crystal; space group; case; functional; remark; log10 of the vacancies per host atom needed to trap half of the Cl (100 °C); log10 of the vacancies per host atom needed to trap half of the Cl (400 °C); log10 of the vacancies per host atom needed to trap half of the Cl (800 °C)
RhSi; Pnma; Cl trapped at a vacancy of Rh; r²SCAN+rVV10 on rescaled r²SCAN geometries; not checked against measurements; -52.0; -28.8; -18.1
TaB2; P6/mmm, no. 191; Cl bound to the Ta vacancy; PBEsol on rescaled r²SCAN geometries; "not checked against measurements; the real crystal is probably full of vacancies, unlike this ideal one; the small cell strains the interstitial, raising its energy"; -67.9; -38.2; -24.4
TiC; Fm-3m, no. 225; Cl bound to the Ti vacancy; PBEsol on rescaled r²SCAN geometries; "not checked against measurements; the lowest interstitial has a host atom off its site, which may take a high barrier to reach; the lone vacancy reconstructs, with host C displaced off the lattice sites"; -51.3; -28.1; -17.3
Nb2N; P-31m; Cl trapped at a vacancy of Nb; RPBE on rescaled r²SCAN geometries; "not checked against measurements; the lowest interstitial has a host atom off its site, which may take a high barrier to reach; in the undisturbed crystal it would dissolve less, bind to vacancies more strongly and perhaps move faster"; -49.3; -27.5; -17.4